At the DFT-PBEsol level, Au₂ZnCl₄ (space group I-4) shows a calculated band gap of 0.74 eV.
At the DFT-PBEsol level, NbW₃ (space group Immm) (at 2 GPa) shows a density of states within about 0.2 eV of the Fermi level of 0.391 states/eV per atom and a mean Fermi velocity of 7.884 10⁵ m/s.
According to DFT (r2SCAN), Zn₅CdTe₆ (space group P31m) has a density of 5.631 g/cm³, a mean distance to the nearest neighbour of 2.660 Å, a lattice constant a of 7.559 Å, a lattice constant c of 7.181 Å, a mean distance from Zn to its 4 nearest neighbours of 2.653 Å and a mean distance from Cd to its 4 nearest neighbours of 2.819 Å.
According to DFT (r2SCAN), HfRh2Cu (space group P4/mmm) has a volume of 14.6 Å³ per atom.
According to DFT-PBEsol, Cu₆Ge₂S (space group P-62m) has a volume of 13.0 Å³ per atom.
At the PET-OMat-S (machine-learned potential) level, tricopper germanide (Cu₃Ge) (space group I4/mmm) shows an energy of formation of 0.02 eV per atom.
At the DFT-PBEsol level, tetragonal Heusler Rh₂FeSb shows a net moment of 0.82 μB per atom. Experimentally, Rh2FeSb (phase not stated) has a saturation moment per atom of 0.7 μB (77 K, in 7 kOe).
At the DFT (LDA) level, In2Al2PAs3 (space group R3m) shows a volume of 24.3 Å³ per atom.
According to DFT-PBEsol, TiMo₂Al₂ (space group P4/mbm) has a calculated band gap of 0.00 eV.
At the GFN1-xTB (tight binding) level, rhombohedral graphite (carbon) (space group R-3m) (+1% uniaxial strain along [11-20]) shows a lowest optical phonon at the zone centre (negative if imaginary) of 768.0 cm⁻¹.
At the PET-OMAD-S (machine-learned potential) level, MgHgBeS₃ (space group Imm2) (-4.5% biaxial strain in the (001) plane) (remark: without LO-TO splitting) shows a top optical phonon of 573 cm⁻¹.
At the DFT (r2SCAN) level, Ni₃O₄ (space group Cmmm) (remark: not the ground state; doubtful) shows a lattice constant a of 5.848 Å, a lattice constant b of 7.870 Å, a lattice constant c of 2.855 Å, a density of 6.067 g/cm³, a mean distance to the nearest neighbour of 1.906 Å and a mean distance from Ni to its 6 nearest neighbours of 1.977 Å.
According to DFT-PBEsol, RuPt₂Al₄ (space group R-3m) (-1% uniaxial strain along [0001]) has a calculated band gap of 0.00 eV.
According to DFT (r2SCAN), WMoVCrC2 (space group P4mm) (on the lattice of NbMoVCrC2) (remark: without LO-TO splitting) has a top optical phonon of 682 cm⁻¹.
At the DFT (r2SCAN) level, Al2NP (space group Pmc21) (-1% biaxial strain in the (010) plane) shows a lowest optical phonon at the zone centre (negative if imaginary) of 148.9 cm⁻¹, a mean lattice thermal conductivity at 300 K of 65.50 W/(m K) and a mean lattice thermal conductivity at 300 K with a single isotope of each element of 65.51 W/(m K).
At the DFT (LDA) level, NaAg₃ZrS₄ (space group P-43m) shows a calculated smallest direct gap of 1.640 eV.